DFT results

| formula | space group | case | method | remark | result |
|---|---|---|---|---|---|
| Ta2CrMn3 | R-3m | - | WC | - | average DOS within approximately ±0.4 eV of the Fermi level 1.194 states/eV per atom; spin polarisation of the electronic states near the Fermi level 9.71 %; maximum local spin moment 0.968 Bohr magnetons |
| Ta2Nb4Mo3W3 | Cm | - | HSEsol | - | average DOS within approximately ±0.4 eV of the Fermi level 0.607 states/eV per atom; E_mix (ref. TaNb2Mo3 and TaNb2W3, both P2/m) -1.818 meV per atom |
| Ti2As2TeSe | Imm2 | - | r²SCAN+SOC | - | average DOS within approximately ±0.4 eV of the Fermi level 0.197 states/eV per atom |
| HfV2Al2In2 | Imm2 | - | DFT (LDA) | - | average DOS within approximately ±0.4 eV of the Fermi level 0.625 states/eV per atom |
| W3Ta | R-3m | on the lattice of W3Fe | hybrid DFT (HSE06) | - | average DOS within approximately ±0.4 eV of the Fermi level 0.297 states/eV per atom |
| Ta4ZrVN6 | P-6 | on the lattice of Ta4NbVN6 | DFT (r2SCAN) | - | average DOS within approximately ±0.4 eV of the Fermi level 0.158 states/eV per atom |
| Nb2CoIr3 | C2/m | - | DFT (PBEsol) | - | average DOS within approximately ±0.4 eV of the Fermi level 1.293 states/eV per atom; spin polarisation of the electronic states near the Fermi level -7.27 %; maximum phonon frequency at Γ (simulation cell) 344.4 cm-1; maximum local spin moment 0.566 Bohr magnetons |
| manganese diphosphide (MnP2) | P6/mmm | - | DFT (PBEsol) | not the ground state | average DOS within approximately ±0.4 eV of the Fermi level 0.836 states/eV per atom; second-order elastic constant C11 27.96 GPa; second-order elastic constant C12 222.2 GPa; second-order elastic constant C13 28.21 GPa; second-order elastic constant C33 207.2 GPa; second-order elastic constant C44 -64.47 GPa |
| MnZnO2 | P-4m2 | - | DFT (PBEsol) | - | average DOS within approximately ±0.4 eV of the Fermi level 0.190 states/eV per atom; spin polarisation of the electronic states near the Fermi level 89.74 %; maximum phonon frequency at Γ (simulation cell) 497.7 cm-1; maximum local spin moment 4.030 Bohr magnetons; E_mix (ref. ZnO and MnO, both F-43m) -27.25 meV per atom |
| AgAu | Pmma | - | hybrid DFT (HSE06) | - | average DOS within approximately ±0.4 eV of the Fermi level 0.243 states/eV per atom; maximum phonon frequency at Γ (simulation cell) 159.4 cm-1; enthalpy of mixing ΔH_mix with respect to pure P63/mmc gold and P63/mmc silver -62.21 meV per atom |
| CPb3 | P3m1 | - | HISS | - | average DOS within approximately ±0.4 eV of the Fermi level 0.309 states/eV per atom |
| TaMoNb4W6 | I4/mmm | - | DFT (r2SCAN) | - | average DOS within approximately ±0.4 eV of the Fermi level 0.569 states/eV per atom; maximum phonon frequency at Γ (simulation cell) 256.4 cm-1; E_mix (ref. TaNb2W3 and MoNb2W3, both P4/mmm) -0.426 meV per atom |
| Au2Ag8InSb | C2/m | at 2.5 GPa | DFT (r2SCAN) | doubtful | average DOS within approximately ±0.4 eV of the Fermi level 0.236 states/eV per atom |
| Hg7S2Se2Te3 | C2/m | - | optB88-vdW | - | average DOS within approximately ±0.4 eV of the Fermi level 0.443 states/eV per atom |
| Hf2SnSe5Te | Cm | - | rVV10 | - | average DOS within approximately ±0.4 eV of the Fermi level 0.292 states/eV per atom; Hill-averaged shear modulus GH 12.77 GPa; Hill-averaged Young's modulus 33.58 GPa; Poisson's ratio (Voigt–Reuss–Hill average) 0.315 |
| Hf3NbRu2 | I-4m2 | - | DFT (PBEsol) | - | average DOS within approximately ±0.4 eV of the Fermi level 0.715 states/eV per atom; Hill-averaged shear modulus GH 77.13 GPa; Hill-averaged Young's modulus 201.9 GPa; maximum phonon frequency at Γ (simulation cell) 218.1 cm-1; Poisson's ratio (Voigt–Reuss–Hill average) 0.309; vL (polycrystal) 4.612 km/s |